Cu2CrS4 (space group P-42m) by rVV10 (remark: doubtful: the gap is so narrow that the bands may be inverted) -> harmonic mean of the directional hole effective masses 0.823 m_e
BaMnP2S8 (space group P-3) by GGA-PBEsol -> harmonic mean of the directional hole effective masses 0.820 m_e, Voigt–Reuss–Hill shear modulus 29.00 GPa, VRH Young's modulus 68.74 GPa, C11 91.07 GPa, C12 16.94 GPa, C13 18.01 GPa
Rb2KNaPb4Sb4 (space group Cm) by HSE -> harmonic mean of the directional hole effective masses 0.302 m_e, mixing enthalpy with respect to P3m1 RbKPb2Sb2 and P3m1 RbNaPb2Sb2 3.461 meV atom⁻¹
CrSeI (space group Pmmn) by r2SCAN+rVV10 -> harmonic mean of the directional hole effective masses 0.206 m_e, largest local magnetic moment (spin contribution) 3.059 μB
MgZn4S3Te2 (space group R3m) by r²SCAN -> harmonic mean of the directional hole effective masses 0.417 m_e
YScTa2O8 (space group P2) by GGA-PBEsol (remark: doubtful) -> harmonic mean of the directional hole effective masses 2.756 m_e
BaCaBiBr (space group R-3m) by r2SCAN+rVV10 -> harmonic mean of the directional hole effective masses 1.481 m_e
LaAlS3 (space group R-3c) by OFR2 -> harmonic mean of the directional hole effective masses 0.492 m_e
Zn2Si2PSb3 (space group C2) by r²SCAN -> harmonic mean of the directional hole effective masses 0.164 m_e
Cs2TeCl4I2 (space group I4/mmm) by GGA-PBEsol -> harmonic mean of the directional hole effective masses 2.353 m_e, Voigt–Reuss–Hill shear modulus 5.01 GPa, VRH Young's modulus 13.06 GPa, C11 19.12 GPa, C12 7.31 GPa
Ga4AlP3As2 (space group F222) by r²SCAN -> harmonic mean of the directional hole effective masses 0.216 m_e
Th2S2SeH2 (space group R-3m), sheet, 1L nanosheet by r2SCAN+D3(BJ) -> harmonic mean of the directional hole effective masses 0.976 m_e
CaLi4P2 (space group C2/m) by GGA-PBEsol -> harmonic mean of the directional hole effective masses 0.401 m_e
Fe2AsPSe2 (space group P2_1) by r²SCAN -> harmonic mean of the directional hole effective masses 1.463 m_e, mixing enthalpy with respect to P21/c FePSe and P21/c FeAsSe 11.66 meV atom⁻¹
ScBiSb2Se6 (space group Cm) by DFT-LDA -> harmonic mean of the directional hole effective masses 0.502 m_e, Voigt–Reuss–Hill shear modulus 25.19 GPa, VRH Young's modulus 62.73 GPa, ν_H 0.245
Ba2S5O (space group C2) by r²SCAN (remark: doubtful: it relaxed to a cell whose proportions differ from the given one's by over 8%) -> harmonic mean of the directional hole effective masses 0.903 m_e, mixing enthalpy with respect to Aea2 BaO3 and Aea2 BaS3 93.49 meV atom⁻¹
NaLiPb2S3 (space group Cm) by GGA-PBEsol (remark: doubtful) -> harmonic mean of the directional hole effective masses 1.524 m_e
Sr2SbSnP (space group P2_1/m) by r2SCAN+SOC (remark: doubtful) -> harmonic mean of the directional hole effective masses 1.454 m_e
In3AlGa2As3Sb3 (space group P31m) by HSE -> harmonic mean of the directional hole effective masses 0.115 m_e, mixing enthalpy with respect to P3m1 InGaAsSb and P3m1 InAlAsSb 0.720 meV atom⁻¹
GeSeS (space group Pc) by GLLB-SC -> harmonic mean of the directional hole effective masses 0.578 m_e
CsLiCu2Br4 (space group I222) by GGA-PBEsol -> harmonic mean of the directional hole effective masses 1.504 m_e, Voigt–Reuss–Hill shear modulus 4.11 GPa, VRH Young's modulus 10.87 GPa, ν_H 0.321, longitudinal sound speed in the polycrystalline material 1.992 km s⁻¹, transverse sound velocity v_t of the polycrystalline aggregate 1.022 km s⁻¹
CrGaS3 (space group Cmc2_1) by vdW-DF2 (remark: doubtful) -> harmonic mean of the directional hole effective masses 2.276 m_e
barium thiosilicate (Ba2SiS4) (space group Ama2) by GGA-PBEsol -> harmonic mean of the directional hole effective masses 1.253 m_e
Sr4TeS3 (space group Pm-3m) by PBEsol+D3(BJ) -> harmonic mean of the directional hole effective masses 0.394 m_e, Voigt–Reuss–Hill shear modulus 32.24 GPa, VRH Young's modulus 79.98 GPa, maximum zone-centre phonon frequency ω_max of the modelled cell 207.3 cm^-1, mixing enthalpy with respect to Fm-3m SrTe and Fm-3m SrS 86.67 meV atom⁻¹, ν_H 0.240